DFT results

Crystal	Symmetry	System	Theory	Remark	Result
amorphous TiO2 surface with an OH density of 4.1 nm⁻²	-	reaction O-H* + TiCl4 → O-TiCl3* + HCl at a full inhibitor layer of aniline (bound by aniline + OH* → C6H6N* + H2O; 2.7 per nm²), less one molecule per cell,, 1.46 nm² surface unit cell	r2SCAN+rVV10	one patch of a glass that a learned potential made	H–Cl distance between the reacting atoms in the transition state 1.55 Å; Ti–O distance between the reacting atoms in the transition state 2.04 Å; O–H distance between the reacting atoms in the transition state 1.21 Å; Ti–Cl distance between the reacting atoms in the transition state 2.76 Å
gas-phase ion-pair formation e⁻ + BF3(NHMe2) → BF2(NHMe2)⁺ + F⁻ + e⁻	-	-	B2GP-PLYP-D3(BJ)//ωB97X-D3(BJ)	not checked against measurements	thermochemical reaction threshold ΔE(0 K) 8.87 eV
the reaction Al(iPr-amd)Cl* → Al(iPr-amd)* + Cl* on Al/Ni-terminated NiAl(110)	-	iPr-amd: N,N'-diisopropylacetamidinate	rev-vdW-DF2	this method puts whole depositions too far uphill	ΔE_rxn (species adsorbed separately) 0.39 eV
gas-phase dissociation SnMeCl2 → SnCl2 + CH3	-	-	r2SCAN-D4//ωB97X-D3(BJ)	not checked against measurements	bond dissociation energy D_0 0.91 eV
otherwise hydrogen-terminated Ge(110) surface	-	band of the wag of SiH2 bonded to C and Ge (mixed with the rock of CH3 bonded to Si; Si-C stretch of CH3 bonded to Si; one mode per cell) at the reacting site after the step SiH3CH3(g) → SiH2CH3* + H* (at two bonded surface atoms (bare Ge and bare Ge)), 1.4 nm² supercell	GGA-PBEsol	not checked against measurements; the product may have lower forms	infrared intensity per cell for polarization perpendicular to the surface 12 km/mol
ruthenium monoaluminide (RuAl)	Pm-3m, #221	substitutional Ga on the Ru site at the [001](110) unstable stacking fault	RPBE on r2SCAN geometries	not checked against measurements; the straight path's top, though a path that relaxes sideways is lower	E_seg at the site nearest the fault plane, negative for binding 0.109 eV; ΔE_seg (most favorable site near the fault, negative = segregation favored) 0.003 eV
CH3NH(ads) → CH3N(ads) + H(ads) on the Rh(111) surface	-	-	RPBE//rev-vdW-DF2	-	energy barrier for the surface reaction from the adsorbed initial state 0.89 eV
baddeleyite-type hafnium(IV) oxide	-	W atom occupying a Hf lattice site, total magnetic moment 2 μB for q = 0 and 3 μB for q = -1	HSE	-	configuration coordinate displacement ΔQ for the 0/-1 transition 3.74 amu^½ Å; maximum atomic displacement between charge states 0 and -1 0.33 Å
reaction CH3N(CH3)CHCHN(CH3)CH3* → CH3N(CH2)CHCHN(CH3)CH3* + H* on δ-Ni2Si(100)	-	-	non-spin-polarized r2SCAN+rVV10//rev-vdW-DF2	the same calculation in rev-vdW-DF2 missed its lab check; these minima needn't be the lowest	forward activation energy from the local minimum immediately preceding the transition state 0.462 eV; reverse activation energy relative to the adjacent product-side local minimum 0.522 eV
parallel two-layer stack with HfS2 (AbC) below and PtS2 (AbC) above	-	site order bottom to top, uppercase = anion, coherently strained layers	optB86b-vdW	not checked against measurements	change in electrostatic potential from the bottom vacuum to the top vacuum -112.2 mV; interlayer shear mode of rigid layers 20.3 cm⁻¹; rigid-layer breathing mode frequency 30.8 cm⁻¹
a 5-layer stack of BN in Ab Bc Cb Ac Cb stacking	-	sites lettered from the bottom, anions in capitals	r2SCAN+rVV10	not checked against measurements	interlayer binding energy Eb per interface 21.47 meV/Å²; change in electrostatic potential from the bottom vacuum to the top vacuum 115.5 mV; 2D sheet polarization normal to the plane (positive toward the top) 1.023 pC/m
amorphous HfO2 on amorphous InGa3Zn2O8	-	O atom (bonded to 1 Ga at 1.89 Å, 1 Zn at 1.99 Å and 1 Hf at 2.10 Å; 0.7 Å into the amorphous InGa3Zn2O8 from the interface) in a stack	HSE	one small model of the interface	ground-state intrinsic atomic orbital charge q_IAO of O -0.94 e
2×1-reconstructed clean Si(001)	-	reaction AsH3(g) → AsH2* + H* (dissociative adsorption; AsH2 goes to the Ga atom and H to the Si atom) at the two atoms of one dimer (bare Si and bare Ga), surface cell area 2.36 nm²	RPBE//r2SCAN+rVV10	r2SCAN+rVV10 missed its lab check on barriers; a lower path may exist	ΔETS with reactants at infinite separation as reference 0.44 eV; reverse barrier height Eb,rev 1.67 eV
indium gallium zinc oxide (InGaZnO4)	P2/m, #10	Ga-vacancy pair (Ga_Zn–Va_In), Ga and Zn ordered in rows, charge -1, spin 1/2, on the In site with 6 O at a mean 2.19 Å, about Cs symmetry, nucleus: Ga with 4 O at 1.81 to 1.90 Å, part of the defect, 5.72 Å from the atom with the most spin	PBEsol on HSE06 geometries	the isotropic part lacks core polarization	⁶⁹Ga isotropic hyperfine coupling -0.81 MHz; axial hyperfine coupling constant b of ⁶⁹Ga (with A∥ = a + 2b) 0.07 MHz
tmeda adsorbed on Si-terminated NiSi2(111)	-	tmeda: tetramethylethylenediamine	r2SCAN+rVV10//rev-vdW-DF2	the same calculation in rev-vdW-DF2 missed its lab check on binding energies	harmonic free energy of adsorption at 10 Pa and 200 °C -0.18 eV; harmonic free energy of adsorption at 10 Pa and 300 °C 0.11 eV; harmonic free energy of adsorption at 10 Pa and 400 °C 0.41 eV
V3GeC	Cmcm	r2SCAN structure, axes a < c < b	r2SCAN + spin-orbit coupling	-	G/A (ballistic) across (001) 0.607 ×10¹⁵ S/m²; G/A (ballistic) across (100) 0.361 ×10¹⁵ S/m²; G/A (ballistic) across (010) 0.389 ×10¹⁵ S/m²; G/A (ballistic) across (110) 0.366 ×10¹⁵ S/m²; G/A (ballistic) across (101) 0.437 ×10¹⁵ S/m²; G/A (ballistic) across (011) 0.581 ×10¹⁵ S/m²